First-principles data

## AgGeSbO5 (C2/c)
r2SCAN shifted to the HSE06 gap results
calculated excess of the optical onset over the energy gap: 0.87 eV
direct absorption onset at α = 10 μm⁻¹: 4.97 eV
direct absorption coefficient at 589 nm: 0.00 per μm
limiting efficiency of a 0.5-micrometre-thick solar cell based on the direct absorption spectrum: 7.1 %

## AgAu3 (Cmmm)
r²SCAN results
real permittivity ε′ at 633 nm: -12
imaginary part of the dielectric constant at a wavelength of 633 nm: 1.5